[HSE06 hybrid DFT] BaWO4 (C2/c), P substituting for O, 1 in 16: substitution energy = 6.0 eV
[DFT-LDA] Mo₂V₂S₃Se₅ (Pm), Bi_V (site 2 of 2), 1-in-4 replacement (remark: doubtful: it includes the strain energy of another functional's geometry): substitution energy = 5.2 eV
[PET-OMat-S (machine-learned potential)] LaIr₂B₂N (I4/mmm), Rh_Ir, 1-in-10 replacement: substitution energy = -0.1 eV
[HSE06 hybrid DFT] La3Ru2Sn7 (P2/m), Sb substituting for Sn (site 3 of 4), 1 in 14: substitution energy = -0.3 eV
[DFT-LDA] Mg₂RhGa (P6₃/mmc), Pb_Ga, 1-in-8 replacement (remark: doubtful: it includes the strain energy of another functional's geometry): substitution energy = 1.0 eV
[r2SCAN meta-GGA] cubic TiS2 (Fd-3m), Ir substituting for Ti, 1 in 16: substitution energy = 3.6 eV
[r2SCAN+rVV10] Mn2Pd4SnSb (R-3m), Co substituting for Mn, 1 in 8: substitution energy = 1.4 eV
[DFT (PBEsol)] NaBi2 (Fd-3m), Sn substituting for Bi, 1 in 16 (remark: doubtful): substitution energy = 0.3 eV
[MACE-MPA-0 (machine-learned potential)] YNi₅B₂ (Immm), Zr_Y, 1-in-4 replacement: substitution energy = 0.2 eV
[PET-OMat-S (machine-learned potential)] ZrNiCuAl (P6̄m2), Hf_Zr (8-fold site), 1-in-8 replacement: substitution energy = 0.0 eV
[HSE06+D3(BJ)] orpiment (As₂S₃) (P2₁/c), Bi_As (site 2 of 2), 1-in-16 replacement (remark: doubtful: it includes the strain energy of another functional's geometry): substitution energy = -0.3 eV
[r2SCAN meta-GGA] cubic BaFeO₃, As_Fe, 1-in-7 replacement (remark: doubtful): substitution energy = -0.1 eV
[MS-B86bl] InGa₂PAs₂ (P3m1), C_P (site 2 of 2), 1-in-8 replacement (remark: doubtful: it includes the strain energy of another functional's geometry): substitution energy = 3.1 eV
[HSE06 hybrid DFT] In₃AlPAs₃ (Pm), Cd_Al, 1-in-4 replacement (remark: doubtful: it includes the strain energy of another functional's geometry): substitution energy = 1.6 eV
[rev-vdW-DF2] YScRhNi (F4̄3m), Nb_Sc, 1-in-8 replacement (remark: doubtful: it includes the strain energy of another functional's geometry): substitution energy = 1.5 eV
[SevenNet-l3i5 (machine-learned potential)] Ti6GaSi (P-6m2), As substituting for Si, 1 in 6: substitution energy = -0.3 eV
[r2SCAN+rVV10] IrRh₂Pt (P4/mmm), Au_Rh, 1-in-16 replacement: substitution energy = 1.0 eV
[r2SCAN meta-GGA] Sc₄AsS₂ (P2₁/m), Si_As, 1-in-4 replacement: substitution energy = 1.2 eV
[PET-OMat-S (machine-learned potential)] Sr₂Zn₄AlSn₃ (P4̄m2), La_Sr, 1-in-8 replacement: substitution energy = -0.3 eV
[r2SCAN+SOC] anti-rutile Ti₂N, Cd_Ti, 1-in-16 replacement: substitution energy = 4.0 eV
[r2SCAN meta-GGA] Ni4AgCu4Sn3 (Cm), Bi substituting for Sn (next to 2 Ag, 6 Cu and 4 Ni), 1 in 9: substitution energy = 1.1 eV
[DFT (PBEsol)] Ba₂ScZrO₆ (Fm3̄m), C_O, 1-in-18 replacement (remark: doubtful: the cell isn't fully relaxed): substitution energy = 3.1 eV
[r2SCAN meta-GGA] Sn2Mo2S7Te (Cm), W substituting for Mo, 1 in 6: substitution energy = 0.2 eV
[DFT (PBEsol)] Cd₄Zn₃S₄Se₃ (R3m), Br_S (site 3 of 4), 1-in-12 replacement (remark: doubtful: it relaxed to a cell whose proportions differ from the given one's by over 8%): substitution energy = 1.0 eV
[MACE-MPA-0 (machine-learned potential)] V₁₂AuSi₃ (Pmmm), Fe_V (site 4 of 5), 1-in-24 replacement: substitution energy = 0.2 eV
[r2SCAN meta-GGA] Pd₅HgP (P4/mmm), Zn_Hg, 1-in-4 replacement: substitution energy = -0.6 eV
[r2SCAN meta-GGA] Bi₂SSeI₂, Cl_I (site 2 of 2) in a sheet, 1-in-12 replacement: substitution energy = -0.6 eV
[mBEEF] Al₅BN₃As₃ (P3m1), P_N (site 1 of 3), 1-in-12 replacement (remark: doubtful: it includes the strain energy of another functional's geometry): substitution energy = 1.1 eV
[r2SCAN+SOC] TaPd (P4/nmm), Mo substituting for Ta, 1 in 16 (remark: doubtful: it includes the strain energy of another functional's geometry): substitution energy = 1.1 eV
[MACE-MPA-0 (machine-learned potential)] Ca₂MgS₃ (P3̄m1), Li_Mg, 1-in-4 replacement: substitution energy = 1.1 eV
[r2SCAN meta-GGA] Mg₄Rh₂AuCu (R3̄m), Sn_Mg (14-fold site), 1-in-16 replacement (remark: doubtful): substitution energy = -0.1 eV
[DFT (PBEsol)] Mn₆IrCo (P6̄m2), Zn_Co, 1-in-6 replacement: substitution energy = 0.4 eV